Na2CdSTe (P3m1) by r2SCAN => directional harmonic mean hole mass ⟨1/mh*⟩⁻¹ 0.389 m_0
Pb7S2Se3Te2 (P-1), neutral Pb vacancy (next to 1 S and 5 Se), 28-atom cell by PBEsol => calculated width of the largest electronic gap close to EF 0.487 eV, calculated occupied-unoccupied gap 0.000 eV